DFT results

| compound | space group | system | theory | remark | net magnetic moment μ [μB/atom] |
|---|---|---|---|---|---|
| BaSr2Fe2O6 | I4/mmm | (101) surface, 3.8 Å film | HISS | not the ground state | 0.9 |
| (100)-oriented Ti2Ag3 surface | No. 129 | 8.3 Å film | r2SCAN | - | 0.4 |
| CoPt2Ni2 | No. 160 | - | BEEF-vdW | - | 0.7 |
| TiMnCoGe | F-43m | (110) surface, 8.1 Å film | PBEsol | - | 0.3 |
| triclinic copper tungstate | No. 2 | - | PBEsol | not the ground state | 0.2 |
| TbAu2Si2 | No. 139 | - | r2SCAN | - | 1.2 |
| CoPtNi2Al4 | No. 99 | - | PBEsol | - | 0.0 |
| NpO2 | Fm-3m | (110) surface, 9.4 Å film | HSEsol | - | 1.0 |